Calculated properties

marcasite-type iron diselenide in Pnnm, no. 58, (0 1 0) surface, t$_{film}$ = 14.5 Å
functional: HSEsol
remark: doubtful
electron affinity: 4.6 eV

Sn$_{2}$SiGeO$_{8}$ in Cmmm, no. 65
functional: PBEsol
energy of mixing from SnGeO4 and SnSiO4 in the Cmmm structure: 0.230 meV/atom